crystal & space group & theory & S-wave velocity of the polycrystalline material [km s⁻¹] & Debye characteristic temperature from elastic data [K] & expt. \\
\hline
rutile GeO2 & P42/mnm & PBEsol & 4.659 & 729.6 & transverse speed of sound = 4.902 km/s (rutile, 293 K, Hill average of single-crystal elastic constants, ultrasonic pulse), Debye temperature = 773.3 K (rutile, 293 K, from elastic constants, Hill average of single-crystal elastic constants, ultrasonic pulse) \\